First-principles data

## 1T-rhodium ditelluride [No. 164]
vdW-DF-cx results
theoretical density: 8.40 g/cm^3
formation energy ΔEcp relative to the most competing phases: 28 meV atom⁻¹
N(EF): 0.54 per eV per atom
experimental value: density = 8.26 g/cm³ (X-ray density)

## TmRuZn [No. 74]
r²SCAN results
theoretical density: 10.76 g/cm^3
formation energy ΔEcp relative to the most competing phases: -6 meV atom⁻¹
N(EF): 0.60 per eV per atom

## Cu6Zn3Sn3Se4S8 [No. 8]
r²SCAN results
theoretical density: 5.00 g/cm^3
formation energy ΔEcp relative to the most competing phases: 19 meV atom⁻¹
cohesive energy: 3.49 eV atom⁻¹

## ZrGe2O6 [No. 60]
r2SCAN+rVV10 results
theoretical density: 6.22 g/cm^3
formation energy ΔEcp relative to the most competing phases: 32 meV atom⁻¹
cohesive energy: 5.99 eV atom⁻¹

## Na2NbI6 [No. 150]
r2SCAN+rVV10 results
theoretical density: 4.45 g/cm^3
formation energy ΔEcp relative to the most competing phases: 59 meV atom⁻¹
cohesive energy: 2.89 eV atom⁻¹

## NiAs-type titanium monoarsenide
GGA-PBEsol results
theoretical density: 5.97 g/cm^3
formation energy ΔEcp relative to the most competing phases: 24 meV atom⁻¹
N(EF): 0.84 per eV per atom

## Sc4Rh3Cu [Im-3m]
r²SCAN results
theoretical density: 6.88 g/cm^3
formation energy ΔEcp relative to the most competing phases: 19 meV atom⁻¹
cohesive energy: 5.39 eV atom⁻¹
N(EF): 0.50 per eV per atom

## CrAsO4 [I41md]
r2SCAN+U results
theoretical density: 5.51 g/cm^3
formation energy ΔEcp relative to the most competing phases: 26 meV atom⁻¹

## MgAl2S4 [Fd-3m]
r²SCAN results
theoretical density: 2.61 g/cm^3
formation energy ΔEcp relative to the most competing phases: 18 meV atom⁻¹
cohesive energy: 4.34 eV atom⁻¹

## BiCuTe [No. 12]
r2SCAN+rVV10 results
theoretical density: 7.66 g/cm^3
formation energy ΔEcp relative to the most competing phases: 171 meV atom⁻¹
cohesive energy: 3.04 eV atom⁻¹
N(EF): 0.09 per eV per atom

## Ca2Bi2O5 [No. 2]
r²SCAN results
theoretical density: 6.43 g/cm^3
formation energy ΔEcp relative to the most competing phases: 7 meV atom⁻¹
cohesive energy: 4.71 eV atom⁻¹
experimental value: density = 6.468 g/cm³ (from XRD lattice parameters)

## SrMg4Ag2 [No. 139]
r²SCAN results
theoretical density: 4.18 g/cm^3
formation energy ΔEcp relative to the most competing phases: 143 meV atom⁻¹
cohesive energy: 2.11 eV atom⁻¹
N(EF): 0.42 per eV per atom

## ZnSc2O4 [No. 227]
r2SCAN+rVV10 results
theoretical density: 4.41 g/cm^3
formation energy ΔEcp relative to the most competing phases: 40 meV atom⁻¹
cohesive energy: 6.29 eV atom⁻¹

## TiRh5 [No. 123]
r²SCAN results
theoretical density: 11.21 g/cm^3
formation energy ΔEcp relative to the most competing phases: 16 meV atom⁻¹
cohesive energy: 5.76 eV atom⁻¹
N(EF): 0.89 per eV per atom

## MnCoAl2 [No. 225], non-spin-polarized
r²SCAN results
theoretical density: 5.96 g/cm^3
cohesive energy: 3.94 eV atom⁻¹
N(EF): 1.647 per eV per atom

## Pb4TeBr6 [No. 8]
r2SCAN+rVV10 results
theoretical density: 6.95 g/cm^3
formation energy ΔEcp relative to the most competing phases: 27 meV atom⁻¹
cohesive energy: 3.09 eV atom⁻¹

## MgBe15Sn16P32 [No. 81]
r²SCAN results
theoretical density: 3.92 g/cm^3
formation energy ΔEcp relative to the most competing phases: 12 meV atom⁻¹
cohesive energy: 3.71 eV atom⁻¹

## Cs3Te2S [No. 157]
r2SCAN+rVV10 results
theoretical density: 4.01 g/cm^3
cohesive energy: 2.80 eV atom⁻¹

## Ta2BS [No. 194]
GGA-PBEsol results
theoretical density: 12.25 g/cm^3
formation energy ΔEcp relative to the most competing phases: 14 meV atom⁻¹
N(EF): 0.30 per eV per atom

## MgCdTe2 [Pmn21]
r2SCAN+rVV10 results
theoretical density: 4.79 g/cm^3
formation energy ΔEcp relative to the most competing phases: 2 meV atom⁻¹
cohesive energy: 2.81 eV atom⁻¹

## La2Ga6Al [No. 164]
r²SCAN results
theoretical density: 6.50 g/cm^3
formation energy ΔEcp relative to the most competing phases: 34 meV atom⁻¹
cohesive energy: 3.74 eV atom⁻¹
N(EF): 0.27 per eV per atom

## NdNiSn [No. 62]
r²SCAN results
theoretical density: 8.21 g/cm^3
formation energy ΔEcp relative to the most competing phases: -11 meV atom⁻¹
N(EF): 0.78 per eV per atom

## CsCdP [P4/nmm]
r2SCAN+rVV10 results
theoretical density: 5.27 g/cm^3
formation energy ΔEcp relative to the most competing phases: -76 meV atom⁻¹
cohesive energy: 2.38 eV atom⁻¹

## Zr2N [No. 136]
GGA-PBEsol results
theoretical density: 6.92 g/cm^3
formation energy ΔEcp relative to the most competing phases: -31 meV atom⁻¹
N(EF): 0.49 per eV per atom